crystal & space group & system & functional & remark & result \\
\hline
AgNiF$_{3}$ & Cmcm, #63 & calculated at 300 K & r2SCAN+U & - & median group velocity of heat-carrying phonons along the direction of lowest thermal conductivity 1.5 km/s; median heat-carrier lifetime in the least thermally conductive direction 8.0 ps \\
CsDyZnTe$_{3}$ & Cmcm, #63 & - & r2SCAN+rVV10 & - & Cs a-axis RMS displacement at 298 K 0.144 Å; u$_{rms}$(Cs) along b at 298 K 0.142 Å; Cs c-axis RMS displacement at 298 K 0.184 Å; Dy a-axis RMS displacement at 298 K 0.102 Å; u$_{rms}$(Dy) along b at 298 K 0.133 Å; Dy c-axis RMS displacement at 298 K 0.105 Å \\
K2NaTlF6 & Fm-3m & holes & r2SCAN + spin-orbit coupling & The holes are so heavy that they may hop rather than move in bands, which the calculation assumes & Seebeck coefficient at room temperature and a carrier concentration of 1e+18 cm⁻³ 880 uV/K; Seebeck coefficient at room temperature and a carrier concentration of 1e+19 cm⁻³ 682 uV/K; Seebeck coefficient at room temperature and a carrier concentration of 1e+20 cm⁻³ 484 uV/K; Seebeck coefficient at room temperature and a carrier concentration of 1e+21 cm⁻³ 286 uV/K \\
Ba$_{3}$Fe$_{2}$TeO$_{9}$ & P6$_{3}$mc, #186 & - & r2SCAN+U and HSE06 & - & square of the largest thickness-shear coupling factor k 2.3 %; maximum effective transverse piezoelectric coefficient e$_{31}$,f 0.49 C m⁻²; max. energy harvesting FoM 1.2 GPa \\
Ba$_{3}$AlN$_{3}$ & P6$_{3}$/m, #176 & - & r²SCAN & - & rms atomic displacement of barium per Cartesian direction at 0 K 0.041 Å; rms atomic displacement of aluminum per Cartesian direction at 0 K 0.051 Å; rms atomic displacement of nitrogen per Cartesian direction at 0 K 0.068 Å \\
ZrTeSeS & P2$_{1}$/m, #11 & calculated at 600 K & r2SCAN+rVV10 & - & κ$_{lat}$ (a axis) 2.3 W/mK; lattice thermal conductivity along the b axis 3.4 W/mK; κ$_{L}$,c 0.70 W/mK \\
SrAu$_{2}$SiSe$_{4}$ & I222, #23 & - & r2SCAN+rVV10 and r2SCAN & - & strongest infrared line wavenumber 380 cm^-1; intensity of the strongest IR band 483 km/mol; sum of IR intensities 1344 km/mol; wavenumber of the highest-lying longitudinal polar phonon 420 cm^-1 \\
ErAgPb & P$\bar{6}$2m, #189 & - & r²SCAN & - & mean Er on-site force constant 80 N/m; mean Ag on-site force constant 58 N/m; mean Pb on-site force constant 121 N/m \\
BaAl$_{2}$Se$_{4}$ & Cccm, #66 & calculated at 300 K & r2SCAN+rVV10 & - & third- to second-order force ratio F$_{3}$/F$_{2}$ in percent at classical thermal displacements 17; percent 4-phonon contribution to τ⁻¹ of heat-carrying phonons 6; percentage of κ$_{lat}$ carried by phonon coherences 4 \\
SnTa$_{3}$S$_{6}$ & P6$_{3}$/mcm, #193 & - & r2SCAN + spin-orbit coupling & The undoped crystal's own electrons and holes change the coefficient by 10 μV/K or more up to 10²¹ per cm³ at 300 K, up to 10²¹ at 600 K and up to 10²¹ at 900 K, and the second set's often at heavier doping and lower temperature too. Those values hang on the overlap, and on giving electrons and holes the same relaxation time. r2SCAN can close a real gap. HSE06 gives these bands no gap & intrinsic electron or hole concentration at room temperature 2.9e+21 per cm³; intrinsic electron or hole concentration at 600 K 2.9e+21 per cm³; intrinsic electron or hole concentration at 900 K 2.9e+21 per cm³ \\
gamma-P3N5 & Imm2 & at 300 K & r²SCAN & - & phonon thermal conductivity (κ$_{ph}$) 88 W/mK; lattice thermal conductivity κ$_{pure}$ of isotopically pure material 88 W/mK; phonon thermal conductivity for a grain size of 100 nm 42 W/mK; lattice thermal diffusivity α$_{L}$ 39 mm²/s; isochoric volumetric heat capacity 2.25 MJ/(m³ K); heat-capacity-weighted anharmonic linewidth (% of frequency) 0.46 \\
ordered Cd$_{0.5}$Zn$_{0.5}$O & P$\bar{4}$m2, #115 & - & r2SCAN + spin-orbit coupling & The undoped crystal's own electrons and holes change the coefficient by 10 μV/K or more up to 10¹⁹ per cm³ at 600 K and up to 10²⁰ at 900 K, and the second set's often at heavier doping and lower temperature too. Those values, of which some even have their sign reversed, hang on the gap, and on giving electrons and holes the same relaxation time. r2SCAN usually makes a gap too narrow. HSE06 gives these bands a gap of 1.44 eV & undoped Seebeck coefficient α at room temperature (scattering rate ∝ DOS) -547 uV/K; undoped Seebeck coefficient α at 600 K (scattering rate ∝ DOS) -244 uV/K; undoped Seebeck coefficient α at 900 K (scattering rate ∝ DOS) -153 uV/K \\